{"compound": "bare Cu(100)", "system": "ordered monolayer of the amine C8H19N (R-NH2 → RNH2*, R = octyl), 4.51 molecules per nm², 2 per cell", "method": "rev-vdW-DF2", "remark": "not checked against measurements", "work function of the unfunctionalized surface [eV]": 4.81}
{"compound": "bare (110)-oriented molybdenum surface", "system": "ordered monolayer of the carboxylic acid C11H5F17O2 (R-COOH → RCOO* + ½ H2, R = 1H,1H,2H,2H-perfluorodecyl), coverage 2.38 molecules nm⁻², 1 per surface cell", "method": "BEEF-vdW on rev-vdW-DF2 geometries", "remark": "not checked against measurements", "work function of the unfunctionalized surface [eV]": 4.79}
{"compound": "bare Ru(0001)", "system": "ordered monolayer of the phosphonic acid C12H11O3P (R-PO(OH)2 → RPO3H* + ½ H2, R = biphenyl-4-yl), 3.97 molecules per nm², 2 per cell", "method": "optB88-vdW on rev-vdW-DF2 geometries", "remark": "not checked against measurements; noisy by about 0.05 eV", "work function of the unfunctionalized surface [eV]": 5.33}